{"compound": "the gas-phase dissociative ionization e⁻ + TiClBr3 → TiBr3 + Cl⁺ + 2 e⁻", "method": "CCSD(T)//ωB97X-D3(BJ)", "remark": "not checked against measurements; some of this molecule's thresholds have a large triples correction", "thermochemical onset at 0 K [eV]": 16.91}
{"compound": "gas-phase dissociative ionization e⁻ + VCl3(SMe) → VCl2(SMe) + Cl⁺ + 2 e⁻", "method": "r²SCAN-D4//ωB97X-D3(BJ)", "remark": "not checked against measurements", "thermochemical onset at 0 K [eV]": 16.74}
{"compound": "gas-phase ion-pair formation e⁻ + IrCp(C2H4)(CO) → IrCp(C2H4)⁻ + CO⁺ + e⁻", "method": "B2GP-PLYP-D3(BJ)//ωB97X-D3(BJ)", "remark": "not checked against measurements", "thermochemical onset at 0 K [eV]": 15.99}
{"compound": "gas-phase dissociative electron attachment e⁻ + InMe2(dmae) → InMe2⁻ + dmae", "system": "dmae: 2-dimethylaminoethoxo", "method": "r²SCAN-D4//ωB97X-D3(BJ)", "remark": "not checked against measurements", "thermochemical onset at 0 K [eV]": 2.47}
{"compound": "F⁺ fragment ion production via e⁻ + CF2Cl2 → CFCl2 + F⁺ + 2e⁻ in the gas phase", "method": "PBE0-D3(BJ)//ωB97X-D3(BJ)", "thermochemical onset at 0 K [eV]": 22.16}
{"compound": "gas-phase dissociative electron attachment e⁻ + ZnMe(OtBu) → Zn(OtBu) + CH3⁻", "method": "B2GP-PLYP-D3(BJ)//ωB97X-D3(BJ)", "remark": "not checked against measurements", "thermochemical onset at 0 K [eV]": 3.20}
{"compound": "gas-phase dissociative electron attachment e⁻ + GeH2(OMe) → GeH2⁻ + OCH3", "method": "B2GP-PLYP-D3(BJ)//ωB97X-D3(BJ)", "remark": "not checked against measurements", "thermochemical onset at 0 K [eV]": 1.68}
{"compound": "SiHF2⁻ + Cl dissociation channel of electron attachment to an isolated SiHF2Cl molecule", "method": "ωB97M-V//ωB97X-D3(BJ)", "remark": "not checked against measurements", "thermochemical onset at 0 K [eV]": 3.25}
{"compound": "gas-phase dissociative ionization e⁻ + Ga(NMe2)2 → Ga(NMe2)⁺ + NMe2 + 2 e⁻", "method": "CCSD(T)//ωB97X-D3(BJ)", "remark": "not checked against measurements", "thermochemical onset at 0 K [eV]": 8.62}
{"compound": "loss of Br⁻ from ReOBr on gas-phase electron attachment to leave neutral ReO", "method": "CCSD(T)//ωB97X-D3(BJ)", "remark": "not checked against measurements; some of this molecule's thresholds have a large triples correction; a ground state's spin is unsure; lacks the spin-orbit correction", "thermochemical onset at 0 K [eV]": 0.59}
{"compound": "F⁺ fragment ion production via e⁻ + TaF5 → TaF4 + F⁺ + 2e⁻ in the gas phase", "method": "PBE0-D3(BJ)//ωB97X-D3(BJ)", "remark": "not checked against measurements", "thermochemical onset at 0 K [eV]": 23.31}
{"compound": "gas-phase electron-impact dissociative ionization Mg(O2CH) + e⁻ → Mg⁺ + O2CH + 2e⁻", "method": "ωB97M-V//ωB97X-D3(BJ)", "remark": "not checked against measurements", "thermochemical onset at 0 K [eV]": 11.22}